clean Mo(110) surface, Mo(CO)6 adsorbed, 1.12 nm² cell
functional: transition-state theory on rev-vdW-DF2//r2SCAN+rVV10
remark: this method missed its lab check on desorption; the adsorbed molecule has a nearly broken bond
molecular desorption activation energy from the local Arrhenius slope at 250 °C: 4.81 eV
log10(k_des/s⁻¹) for molecular desorption at 150 °C: -37.4
log10(k_des/s⁻¹) for molecular desorption at 250 °C: -26.4
log10(k_des/s⁻¹) for molecular desorption at 350 °C: -19.0
log10(k_des/s⁻¹) for molecular desorption at 450 °C: -13.6

amorphous GeS2, reaction Ge-S + HF → Ge-F + H-S of one molecule with one Ge-S bond, at one 2.25 Å bond picked for a low transition state, with the attacked Ge bonded to 4 S, and the leaving S to 2 Ge at an angle of 104° to the bond
functional: PBE0-D3(BJ) on r2SCAN+rVV10 geometries
remark: a learned potential made the glass; the highest of 2 saddles; a higher saddle may lie on the way
theoretical supercell bandgap at the Γ point in the transition state: 2.16 eV

reaction Si(CH3)(OC(CF3)(CHC(CF3)(O)))* → hfac* + SiCH3* on Cu(111), hfac: hexafluoroacetylacetonate
functional: RPBE//rev-vdW-DF2
remark: the top lies below the separated reactants or products
barrier height from the adsorbed reactant to the transition state: -0.16 eV

Mo(NtBu)2(NMe2)2 adsorbed on hydroxylated monoclinic HfO2(-111), with 2.3 terminal OH and 2.3 bridging OH per nm², coverage 0.57 per nm², intact
functional: HSE06-D3//r2SCAN+rVV10
remark: not checked against measurements
E_ad (negative values indicate attraction to the surface): -2.13 eV